First-principles data

Within r2SCAN+rVV10, the etch step (*Si)2(*SiF)SnF + F2(g) → (*Si)(*SiF)SnF2 + *SiF (F2 breaking the Sn-Si back bond; Sn in place of the reacting Si atom) on silicon (100) surface in the 2×1 reconstruction with one fluorine atom at each end of every dimer (simulation cell of 1.18 nm²) is found to have a change in the cell's outward dipole (after the step, with any gaseous product gone, from the surface before the step) of -0.14 e Å.
Within r2SCAN+rVV10, the Co(0001)/w-Al0.75Y0.25N(0001)/Co(0001) junction in short circuit (8 cation planes thick, ordered alloy with zigzag chains of the rarer cation, hcp Co strained to fit the film, abrupt single-domain model, at the interface that the polarization points toward) (remark: not checked against measurements) is found to have an areal density of contacts from the film's Y to the electrode's Co of 18.8 per nm², a shortest length of contacts from the film's Y to the electrode's Co of 2.67 Å and a mean length of contacts from the film's Y to the electrode's Co of 3.29 Å.